Simulation summary

According to r²SCAN, Co3Mn5(111) surface (Cmmm) has a surface energy of 2.6 J/m2.

According to r2SCAN+rVV10, Bi4As3S (Pm) has an energy of the cheapest swap of two unlike atoms of 0.68 eV.

At the r²SCAN level, ZnBaB2O5(001) surface (C2) shows an adsorption energy of whole H2 in r2SCAN of -0.09 eV.

At the r²SCAN level, B2 AlOs shows a shear modulus of 133 GPa and a Young's modulus of 340 GPa.

According to r²SCAN, BiLa4Te3 (I4/mmm) has a shear modulus of 27 GPa and a Young's modulus of 71 GPa.

According to r2SCAN, quasi-harmonic to first order, MoGe2 (molybdenum digermanide) (Pnma) has a mean linear thermal expansion at 300 K by r2SCAN of 7.8 10⁻⁶/K, a mean linear thermal expansion from 300 to 1000 K by r2SCAN of 8.3 10⁻⁶/K, a mean Grüneisen parameter at 300 K by r2SCAN of 1.62 and a thermal pressure coefficient at 300 K by r2SCAN of 3.93 MPa/K.

At the r2SCAN+rVV10 level, Pb2SiSe4 (P2_1/c) shows a shear modulus of 12 GPa and a Young's modulus of 29 GPa.

At the r²SCAN level, SnZnK2Te4 (I-42m) shows a magnetic moment of 0.0 μB/atom.

According to r2SCAN with spin-orbit coupling, Mo3WSe8 (P-6m2) has a spin splitting at the valence edge in r2SCAN of 0.000 meV, a linear coefficient of the valence edge's spin splitting in r2SCAN of 0.00 eV Å, a share of Rashba's pattern in the valence edge's spins in r2SCAN of 0.00 %, a spin splitting at the conduction edge in r2SCAN of 17 meV and a valley splitting of the valence edge in r2SCAN of 0.000 meV.

At the r²SCAN level, the (010) surface of ZrTi2S (Cmcm) (slab: large) shows an adsorption energy of H by r2SCAN of -1.29 eV, an adsorption energy of OH by r2SCAN of -2.641 eV and an adsorption energy of H less that of OH by r2SCAN of 1.35 eV.

At the r2SCAN+rVV10 level, Ti2GaN (P63/mmc) shows a density of 5.82 g/cm³, an energy above competing phases of -39 meV/atom, a cohesive energy of 5.79 eV/atom and a states at Fermi level of 0.40 per eV per atom. In experiments on it, the density is 5.75 g/cm³ (hexagonal, calculated from lattice parameters).

According to r²SCAN, Ga2Ca5N4 (Cmce) (remark: the magnetic order is undecided) has a largest atomic moment of 0.04 μB, a magnetisation of 0.04 T and a size of the spin polarisation at Fermi level of 69 %.

At the r²SCAN level, a neutral Ge vacancy in CrGeO4 (I41md) (Ge-rich) shows a formation energy of 8.0 eV.

At the RPBE level, Ga2Fe4Mn2H(001) surface (P4/mmm) shows an adsorption energy of OH by RPBE of -0.70 eV.

According to r²SCAN, Zr2HfC2(131) surface (C2/m) has a work function of 3.5 eV.

According to r²SCAN, MgPd3O4 (Pm-3n) has a magnetic moment of 0.0 μB/atom.

According to r2SCAN+rVV10, Os2ZrHf(211) surface (Fm-3m) has a work function of 3.6 eV.

At the r2SCAN, of the electrons alone, at long wavelengths level, Ta3AgO8 (Ibam) shows a birefringence of 0.101 and a refractive index of 2.405.

According to r²SCAN, Zr3O2(10-10) surface (R-3c) has a work function of 3.3 eV.

At the r2SCAN+rVV10 level, Ru3ThC(221) surface (Pm-3m) shows a work function of 4.0 eV.

At the r²SCAN level, Ti4La4BaO15 (P3c1) shows an electronic permittivity by r2SCAN of 5.31.

At the r²SCAN level, Ga3CoNb2 (P6_3/mmc) shows a volume of 15 Å³/atom.

At the r2SCAN+rVV10 level, Pr2CaTe4 (I-42d) shows a density of 6.27 g/cm³.

At the r²SCAN level, half-Heusler RhScTe shows a formation energy of -1.2 eV/atom.